## GaSb, (001)-plane biaxial strain: -2%
PBE+SOC results
strain energy: 6.154 meV atom⁻¹
average in-plane normal stress (+ tensile, − compressive): -1.637 GPa

## MgCNi3 (Pm-3m), +1% biaxial strain in the (001) plane
PET-MAD-S 1.6 (machine-learned potential) results
strain energy: 2.235 meV atom⁻¹
average in-plane normal stress (+ tensile, − compressive): 3.233 GPa

## ordered In0.5Ga0.5N (R-3m, rhombohedral), under uniaxial strain of +1% in the [0001] direction
GFN1-xTB (tight binding) results
strain energy: 0.462 meV atom⁻¹
applied uniaxial stress (σ > 0 for tension): 1.197 GPa

## antifluorite Li2Se, under uniaxial strain of +2% in the [111] direction
PET-MAD-S 1.6 (machine-learned potential) results
strain energy: 1.580 meV atom⁻¹
applied uniaxial stress (σ > 0 for tension): 1.351 GPa

## cubic BaF2 (Fm-3m, cubic), under uniaxial strain of -1.5% in the [110] direction
PET-OMAD-S (machine-learned potential) results
strain energy: 0.809 meV atom⁻¹
applied uniaxial stress (σ > 0 for tension): -0.892 GPa

## ordered Mg0.5Zn0.5O (P4/mmm, tetragonal), strained +4.5% in shear between [001] and [100]
DFT (r2SCAN) results
strain energy: 7.388 meV atom⁻¹
σ_shear: 5.520 GPa

## layered α-LiAlO2, strained +2.25% in shear between [0001] and [1-100]
PBE+D3 results
strain energy: 0.891 meV atom⁻¹
σ_shear: 1.662 GPa

## GaBP2 (P-4m2), -1% biaxial strain in the (001) plane
PET-MAD-S 1.6 (machine-learned potential) results
strain energy: 2.238 meV atom⁻¹
average in-plane normal stress (+ tensile, − compressive): -2.336 GPa

## rhombohedral Al4C3 (R-3m), -0.5% biaxial strain in the (0001) plane
PET-MAD-S 1.6 (machine-learned potential) results
strain energy: 0.768 meV atom⁻¹
average in-plane normal stress (+ tensile, − compressive): -2.099 GPa

## CuAu-ordered Ga0.5Al0.5N (P-4m2, tetragonal), (001)-plane biaxial strain: +0.5%
r2SCAN+rVV10 results
strain energy: 0.427 meV atom⁻¹
average in-plane normal stress (+ tensile, − compressive): 1.351 GPa

## ordered Si0.5Ge0.5 (P-6m2, hexagonal), (0001)-plane biaxial strain: +3.6%
DFT (r2SCAN) results
strain energy: 33.93 meV atom⁻¹
average in-plane normal stress (+ tensile, − compressive): 6.719 GPa

## MoP (P-6m2), -1.5% uniaxial strain along [11-20], other dimensions held
PET-OMAD-S (machine-learned potential) results
strain energy: 3.066 meV atom⁻¹
applied uniaxial stress (σ > 0 for tension): -4.770 GPa

## fcc Ca (Fm-3m, cubic), strained +1.5% in shear between [001] and [110]
MEAM (force field) results
strain energy: 0.308 meV atom⁻¹
σ_shear: 0.152 GPa

## ScInAlN3 (P3m1, trigonal), +3% axial strain along [0001] at fixed cross-section
PET-OMat-S (machine-learned potential) results
strain energy: 12.20 meV atom⁻¹
applied uniaxial stress (σ > 0 for tension): 11.64 GPa

## Al3AsSb2 (P3m1, trigonal), +3% axial strain along [0001] at fixed cross-section
DFT-PBEsol results
strain energy: 8.265 meV atom⁻¹
applied uniaxial stress (σ > 0 for tension): 3.243 GPa

## AlBNP (P3m1, trigonal), under uniaxial strain of +1% in the [11-20] direction
PET-OMat-S (machine-learned potential) results
strain energy: 1.013 meV atom⁻¹
applied uniaxial stress (σ > 0 for tension): 2.910 GPa